Calculated properties

| formula | symmetry | system | method | remark | result |
|---|---|---|---|---|---|
| tetragonal PtNd2Ge2 | #141 | - | r2SCAN | 4f moments left out | net moment 0.00 μB per atom |
| Ga2GeSb | R3m | no spin | r2SCAN+rVV10 | - | volume 25.2 Å³ per atom |
| Ni2Mn3O8 | C2/m | - | r2SCAN | - | energy of formation -1.77 eV per atom |
| Na2Cd3S6 | P-4m2 | (001) surface | r2SCAN+rVV10 | - | ionization potential 4.07 eV |
| trigonal CuSi2 | #164 | - | r2SCAN | - | density 4.01 g/cm³; energy above competing phases 81 meV/atom; cohesive energy 4.36 eV/atom; states at Fermi level 0.11 per eV per atom |
| LiV2O4 | Imma | - | r2SCAN+U | - | spin polarisation of a current along its best direction 0.00 %; largest altermagnetic splitting 0.00 eV; mean altermagnetic splitting 0.000 eV; lead of the best altermagnetic order over the best other -10.2 meV per magnetic atom |
| hexagonal GaBeLa | #187 | (11-22) surface | r2SCAN | - | surface energy 1.18 J/m² |
| cubic CoCd2O4 | #227 | - | r2SCAN+U | - | bulk modulus 153 GPa |
| tetragonal TiZrN2 | #123 | - | r2SCAN | - | energy of formation -1.86 eV per atom |
| LiNbO3-type NiPbO3 | - | - | HSE06 | - | computed band gap 1.20 eV |
| monoclinic Re(NH3)2O(OH)2·2H2O | #5 | - | r2SCAN+rVV10 | - | shear modulus 23 GPa; Young's modulus 59 GPa |
| tetragonal MgBeSe2O8 | #81 | - | r2SCAN | - | volume 15.2 Å³ per atom |
| orthorhombic TiCa2Se4 | #55 | - | r2SCAN | - | computed least direct gap 0.39 eV |
| triclinic NbZrAg3S5 | #1 | - | r2SCAN+rVV10 | - | volume 20.1 Å³ per atom |
| tetragonal Be8Ni4Sc | #139 | - | r2SCAN | - | energy of formation -0.34 eV per atom |
| triclinic Pb2Os5Na3 | #2 | NSP calculation | r2SCAN | - | volume 21.8 Å³ per atom |